Computed values

Formula	Symmetry	Case	Method	Result	expt.
Sr7Zn5Si5	P-6m2	-	r²SCAN+rVV10	density 3.85 g/cm³; energy above competing phases 20 meV/atom; cohesive energy 3.17 eV/atom; states at Fermi level 0.28 per eV per atom	-
Ni4H3	I4/mmm	-	r²SCAN	density 8.23 g/cm³; energy above competing phases 29 meV/atom; cohesive energy 3.64 eV/atom; states at Fermi level 0.48 per eV per atom	-
Li2BiTaO6	Pc	-	r²SCAN+rVV10	density 7.62 g/cm³; energy above competing phases 21 meV/atom; cohesive energy 5.27 eV/atom	-
TbHoIn2O6	Pmc21	-	r²SCAN	density 8.36 g/cm³; energy above competing phases 41 meV/atom	-
LaNdGa2O6	P21/m	-	r²SCAN	density 7.36 g/cm³; energy above competing phases 2 meV/atom	-
Zr2Se3	C2/m	-	r²SCAN+rVV10	density 6.09 g/cm³; energy above competing phases 11 meV/atom; cohesive energy 5.60 eV/atom; states at Fermi level 0.49 per eV per atom	-
BaIr2GeSi	P4/nmm	-	r²SCAN	density 9.90 g/cm³; energy above competing phases 32 meV/atom; cohesive energy 5.76 eV/atom; states at Fermi level 0.21 per eV per atom	-
Ca4Ag4Bi4Ge4(OH)3Se14Cl	P-1	-	r²SCAN+rVV10	density 6.04 g/cm³; energy above competing phases 70 meV/atom; cohesive energy 3.69 eV/atom	-
CsSbSe2	C2/m	spin-unpolarized	r²SCAN	density 4.29 g/cm³; cohesive energy 2.87 eV/atom	CsSbSe2 (P21/c): density 4.92 g/cm³ (direct density measurement)
Mo2P (dimolybdenum phosphide)	Pnma	-	r²SCAN	density 8.32 g/cm³; energy above competing phases 12 meV/atom; cohesive energy 5.34 eV/atom; states at Fermi level 0.47 per eV per atom	-
YFeSb2O6	P-31c	-	r²SCAN+U	density 4.65 g/cm³; energy above competing phases 126 meV/atom	-
Sr2NiCu	Amm2	-	r²SCAN	density 4.59 g/cm³; cohesive energy 3.02 eV/atom; states at Fermi level 0.525 per eV per atom	-
CoTiTaO6	P42nm	-	r²SCAN+U	density 6.86 g/cm³	-
Be2CO4	R-3	-	r²SCAN	density 3.00 g/cm³; energy above competing phases 147 meV/atom; cohesive energy 5.95 eV/atom	-
LuHfTaN4	P21/c	-	r²SCAN	density 11.72 g/cm³; energy above competing phases -27 meV/atom; cohesive energy 7.13 eV/atom	-
NdTaO4 (neodymium tantalate)	Pbca	-	r²SCAN	density 7.28 g/cm³; energy above competing phases 82 meV/atom	-